Calculated properties

[r²SCAN] Hf1 Pt1 Se6 Sn1, freestanding sheet: EA = 4.87 eV
[r²SCAN] B2 WMo (Pm3̄m, cubic), vanadium on the W site, 1/16 substitution: electronic density of states near the Fermi level (within about 0.4 eV) = 0.496 states/eV per atom
[PET-OMat-S (machine-learned potential)] Co2 Hf2 In1(100) (P4/mbm, tetragonal), film thickness 10.6 Å: γ_surf = 1.63 J m⁻²
[r²SCAN] Pd2 Se3 Tl1 (P3̄m1, trigonal), Ge on the Tl site, 1/6 substitution: length of lattice vector a = 7.424 Å, cell parameter along the c axis = 5.892 Å, average distance from the impurity site to the 6 nearest atoms = 2.943 Å, volume change per atom = -1.118 %
[MS0] As3 In4 P1(112̄0) (R3̄m, rhombohedral), film thickness 9.9 Å (remark: doubtful: it includes the strain energy of another functional's geometry): γ_surf = 0.55 J m⁻²
[LDA] Ir1 Mn3(111) (Pm3̄m, cubic), film thickness 8.2 Å (remark: doubtful: it includes the strain energy of another functional's geometry): γ_surf = 2.84 J m⁻²
[MACE-MPA-0 (machine-learned potential)] Sn1 Ti1 Zr1 (P6̄2m, hexagonal): formation energy from the elements = -0.43 eV/atom
[HSE06] Mn5Si3-type Zr₅Si₃, Zn on the Si site, 1/12 substitution: electronic density of states near the Fermi level (within about 0.4 eV) = 0.378 states/eV per atom
[r2SCAN+D3(BJ)] S1 Se9 Sn3 Ti2 (P1, triclinic), Br on the Se site (site 6 of 9), 1/18 substitution: electronic density of states near the Fermi level (within about 0.4 eV) = 0.220 states/eV per atom
[r²SCAN] Fe2 Ni1 Pt3(110) (P4/mmm, tetragonal), film thickness 3.8 Å: vacuum work function = 5.07 eV
[PBEsol] Pb4 S3 Te1 (Cmmm, orthorhombic), As on the S site (site 2 of 2), 1/12 substitution (remark: doubtful): net spin magnetisation per cell = 0.200 μ_B, max. atomic spin moment ms = 0.037 μ_B
[PBEsol] Cr1 N6 Ti4 V1 (C2/m, monoclinic), neutral N vacancy defect (next to 1 Cr, 3 Ti and 2 V), 24-site supercell: electronic density of states near the Fermi level (within about 0.4 eV) = 0.509 states/eV per atom, spin polarization P close to the Fermi level = 2.67 %, net spin magnetisation per cell = 2.552 μ_B, max. atomic spin moment ms = 1.803 μ_B
[r²SCAN] N3 Nb1 Ti1 Zr1 (I4mm, tetragonal), neutral Nb-on-Zr antisite, 30-site supercell: electronic density of states near the Fermi level (within about 0.4 eV) = 0.394 states/eV per atom
[PBEsol+DMFT] Pd1 Ru1 Si3 W1 (Pmm2, orthorhombic): max. long-lived d moment (PM state) = 0.024 μ_B, largest instantaneous d-shell moment m_inst = 1.441 μ_B, QP mass enhancement = 1.018
[HSE06] Th2Ge, (101) film, about 12 Å thick, with Zn for the outermost Ge: theoretical band gap = 0.00 eV
[LDA] Cd2 Hg1 S2 Se1(100) (Cmc2₁, orthorhombic), film thickness 18.9 Å: theoretical band gap = 0.69 eV
[HISS] Au1 Br6 Cs2 Mn1(100) (I4/mmm, tetragonal), film thickness 3.9 Å (remark: doubtful: it includes the strain energy of another functional's geometry): γ_surf = 0.10 J m⁻²
[LDA] Al1 Cu2 Ti1 (Fm3̄m, cubic), Ru on the Ti site, 1/8 substitution: electronic density of states near the Fermi level (within about 0.4 eV) = 0.541 states/eV per atom
[PBEsol] Cu3 Ga9 In2 La6 Zn10 (P2, monoclinic), two solute atoms near each other (remark: doubtful): energy change ΔE on forming the pair from isolated defects = 0.095 eV
[GAM] Co1 Ni6 Ti1 (P4/mmm, tetragonal): electronic density of states near the Fermi level (within about 0.4 eV) = 1.074 states/eV per atom, spin polarization P close to the Fermi level = -71.58 %, max. atomic spin moment ms = 2.100 μ_B
[HSE06] YPtPdIn (P63mc), Ti substituting for Y, 1 in 8: substitution energy E_sub = 1.94 eV
[DD-r2SCANH] Cl2 H3 Rb5 (C2/m, monoclinic), neutral Rb vacancy defect (12-fold site), 30-site supercell: theoretical widest gap in the density of states around EF = 4.299 eV, net spin magnetisation per cell = 1 μ_B, max. atomic spin moment ms = 0.442 μ_B
[rev-vdW-DF2] CaB12Sn (Fm-3m), C substituting for B, 1 in 48 (remark: doubtful: it includes the strain energy of another functional's geometry): substitution energy E_sub = 0.79 eV
[r2SCAN+D3(BJ)] Ti2 V4 W3(112̄0) (P3̄m1, trigonal), film thickness 8.7 Å: electronic density of states near the Fermi level (within about 0.2 eV) = 1.385 states/eV per atom
[HSE06] Ni2AgIn (P-6m2), Hg substituting for Ag (site 2 of 3), 1 in 9: substitution energy E_sub = -0.56 eV
[optB88-vdW] Ca3Sn (P63/mmc), (0001) surface, 11.1 Å film: electronic density of states near the Fermi level (within about 0.2 eV) = 0.751 states/eV per atom
[AM05] Pt2Si (I4/mmm), Zn substituting for Pt, 1 in 16: electronic density of states near the Fermi level (within about 0.4 eV) = 0.326 states/eV per atom
[PBEsol] Al1 Au1 Ti1(112̄0) (P6₃/mmc, hexagonal), film thickness 4.4 Å: γ_surf = 1.64 J m⁻²
[BEEF-vdW] Ag3Sn (I4/mmm), neutral Sn vacancy, 32-atom cell, Ag-rich (remark: doubtful: it includes the strain energy of another functional's geometry): formation enthalpy = 0.46 eV
[HISS] InAl4P5 (I-4): theoretical band gap = 2.67 eV
[rVV10] Ga1 S2 (P1̄, triclinic), freestanding sheet, 3-layer: valence band maximum below the vacuum level = 5.31 eV
[r2SCAN+rVV10] Mn1 P3 Pt7 Sr2 (F222, orthorhombic), B on the P site (4-fold site), 1/6 substitution: electronic density of states near the Fermi level (within about 0.4 eV) = 0.408 states/eV per atom, spin polarization P close to the Fermi level = 5.94 %, net spin magnetisation per cell = 9.798 μ_B, max. atomic spin moment ms = 4.367 μ_B